Simulation summary

Within hybrid DFT (HSE06), Ca on Al's site next to Ti on Al's site in wurtzite AlN in P63mc (in its lowest form at each charge) (remark: not checked against measurements) is found to have a shift of the defect formation energy on -1.5% hydrostatic volume change, q = -1, Fermi level pinned at the valence band maximum of 348 meV, a shift of the defect formation energy on +1.5% hydrostatic volume change, q = -1, Fermi level pinned at the valence band maximum of -343 meV, an E_form(ε_biax = -2%) − E_form(ε_biax = 0), (001) plane, q = -1, EF = EV of 1017 meV, an E_form(ε_biax = +2%) − E_form(ε_biax = 0), (001) plane, q = -1, EF = EV of -1086 meV, a change in defect formation energy at -1% strain under uniaxial stress along [100] for charge state -1, most favorable orientation, Fermi level at the VBM of 186 meV and a change in defect formation energy at +1% strain under uniaxial stress along [100] for charge state -1, most favorable orientation, Fermi level at the VBM of -198 meV.